WSiGe (Cmmm) by PET-OMAD-S (machine-learned potential) => volume per atom 14.1 Å³ per atom
HfWO4 (Cmmm) by MACE-MPA-0 (machine-learned potential) (remark: doubtful: it relaxed to a cell whose proportions differ from the given one's by over 8%) => volume per atom 12.7 Å³ per atom